Ba4FeTaO8 (space group Cmmm) by r2SCAN+U => B_0 111 GPa
ScInSnF6 (space group P3m1) by r2SCAN+rVV10 => B_0 22 GPa
La5Zr3N8 (space group R-3m) by r²SCAN => B_0 172 GPa
Y3RuO6 (space group R-3) by r²SCAN => B_0 172 GPa
NaCrP2S6 (space group P2_1/c) by r²SCAN => B_0 17 GPa
K2AgSbS4 (space group Pnn2) by r2SCAN+rVV10 => B_0 26 GPa
Fe2OF3 (space group Amm2) by r2SCAN+U => B_0 134 GPa
In7AlP8 (space group F-43m) by r2SCAN+rVV10 => B_0 73 GPa
Tb2Cu2In (space group P4/mbm) by r²SCAN => B_0 78 GPa
TeO3 (space group Pnma) by r²SCAN => B_0 118 GPa
HoRhGe (space group Pnma) by r²SCAN => B_0 132 GPa
K2MnCl2F2 (space group I4/mmm) by r2SCAN+U => B_0 33 GPa
spinel CuFeCr4S8 by r²SCAN => B_0 95 GPa
Ca3AgGa2 (space group Cmmm) by r²SCAN => B_0 42 GPa
CaYIn4 (space group Pmmm) by r²SCAN => B_0 53 GPa
V3Mn2Ru (space group P4/mmm) by r²SCAN => B_0 117 GPa
Ba2La2O5 (space group Pnma) by r²SCAN => B_0 67 GPa
CaMgAu (space group P-62m) by r²SCAN => B_0 54 GPa
Ni12SiB5 (space group Immm) by r²SCAN => B_0 250 GPa
Ag2Cr2O7 (space group C2/m) by r²SCAN => B_0 53 GPa
YMnRuGe2 (space group I-4m2) by r²SCAN => B_0 126 GPa
Ge2SiSe4 (space group P2_1/c) by r2SCAN+rVV10 => B_0 19 GPa
MgGaSnS4 (space group Imma) by r²SCAN => B_0 73 GPa
AuInZrTe3 (space group P2_1/m) by r2SCAN+rVV10 => B_0 35 GPa